r2SCAN shifted to the HSE06 gap predicts that LaAs5 (P21/m, no. 11) has a long-wavelength refractive index of 4.01, an optical dielectric constant of 16.1, a n at 589 nm of 4.06, a Δn(λ → ∞) of 0.231, a birefringence at a wavelength of 589 nm of 0.966 and a direct-transition absorption onset at α = 1 × 10⁴ cm⁻¹ of 0.86 eV.